First-principles data

Cu (copper) (Fm-3m, No. 225), zinc impurity atom on the (100) facet, unreconstructed, with the step along [011], on the vicinal (9 -1 1) surface with terraces 11.4 Å wide, one Zn per 7.6 Å of step, with Zn as an adatom on the terrace by GGA-PBEsol (remark: converged only to about 0.04 eV) => work function change relative to the clean surface -0.21 eV
the reactant complex of the gas-phase ligand exchange MoH2(EtCp)2 + Al(CH3)3 → MoH(EtCp)2(CH3) + AlH(CH3)2, singlet by PBE0-D3(BJ)//ωB97X-D3(BJ) (remark: not checked against measurements) => H − H(separated reactants) at 298 K -71.2 kJ/mol
low-cristobalite SiO2(101) with 4.9 single silanol groups per square nanometre, reaction O-WCl3(OH)* + H2O → O-WCl2(OH)2* + HCl (co-reactant's ligand exchange; following O-H* + WCl5 → O-WCl4* + HCl and then O-WCl4* + H2O → O-WCl3(OH)* + HCl; the grafted W is bonded to one O and one OH of the surface), 1.63 nm² cell by transition-state theory on HSE06-D3(BJ)//r2SCAN+rVV10 (remark: r2SCAN+rVV10 missed its lab check on barriers; a higher saddle may lie on the way; a lower path may exist; the products lie above the transition state) => log10(rate/s⁻¹) per free site from the gas at 1 Torr, 300 °C 3.0, log10(rate/s⁻¹) per free site from the gas at 1 Torr, 400 °C 2.8, common logarithm of the rate constant in s⁻¹ for the adsorbed reactant to cross the barrier at 100 °C -1.5, common logarithm of the rate constant in s⁻¹ for the adsorbed reactant to cross the barrier at 200 °C 1.4, common logarithm of the rate constant in s⁻¹ for the adsorbed reactant to cross the barrier at 300 °C 3.3, common logarithm of the rate constant in s⁻¹ for the adsorbed reactant to cross the barrier at 400 °C 4.6
Al3InP4 (P-43m, No. 215), Zr-for-Al substitution, an ordered alloy by DD-RSH-CAM (remark: this method missed its lab check on levels) => emission FWHM at 300 K for hole capture in charge state 0 0.22 eV
monoclinic Hf0.25Zr0.75O2, space group P21/c, doped with strontium (6.25% of cation sites) and containing 3.12% compensating oxygen vacancies, stress-free, one quasi-random Zr23Hf7Sr2O62 cell by r2SCAN+rVV10 (remark: not checked against measurements) => Hill-averaged bulk modulus 158 GPa, G_H 87 GPa
a-In–Ga–Zn–O with cation ratio In:Ga:Zn = 3:1:2, O atom (of a hydroxyl; neighbours Ga at 1.92 Å (which has 4 O), In at 2.24 Å (5 O), In at 2.27 Å (6 O); H at 1.041 Å; 1.04 Å from the defect) at interstitial H (charge -1; as a hydroxyl; nearest metals Ga at 2.3 Å, Zn at 2.5 Å, In at 2.6 Å, In at 2.8 Å and Zn at 2.8 Å) by LAK ΔSCF on r2SCAN geometries (remark: a learned potential made the glass; it may ionize in a larger cell; metals trap two of the electrons, and in HSE06 such forms are almost never as stable as charge +1; without the cell's charged background, about 0.2 eV higher per unit of positive charge) => O 1s XPS binding energy shift vs. the mean over O atoms in the defect-free film 1.14 eV
amorphous indium-zinc oxide (5:1 In:Zn), O atom (neighbours In at 2.16 Å (which has 5 O), In at 2.21 Å (6 O), In at 2.27 Å (6 O), In at 2.29 Å (6 O)), defect-free, quenched sample 4, 1 eV broadening, energy scale calibrated to ZnO's measured peak by r2SCAN with a full core hole (remark: such values missed their lab check; a learned potential made the glass) => X-ray absorption onset E_onset at the O K edge (0.25 Mb criterion) 531.50 eV, O K-edge absorption centroid position in the 528–548 eV window 538.00 eV, E_peak (O K-edge XAS, peak 1 of 3) 533.4 eV, O K-edge absorption peak energy (2nd of 3 peaks) 537.6 eV, O K-edge XANES peak position (peak 3 of 3) 543.8 eV
wurtzite zinc oxide (P6_3mc, No. 186), Cr-for-Zn substitution, net spin 2 μB at charge +2 and 3 μB at charge +1 by DD-r2SCAN (remark: such values missed their lab check) => reorganisation energy λ for q = +2, starting at the q = +1 equilibrium geometry 1.30 eV, mean number of phonons emitted (Huang–Rhys factor) on relaxing in charge state +2 from the charge +1 geometry 27, effective phonon energy ħΩ in charge state +2, along the +2/+1 configuration coordinate 45 meV, reorganisation energy λ for q = +1, starting at the q = +2 equilibrium geometry 1.39 eV, mean number of phonons emitted (Huang–Rhys factor) on relaxing in charge state +1 from the charge +2 geometry 31, effective phonon energy ħΩ in charge state +1, along the +2/+1 configuration coordinate 43 meV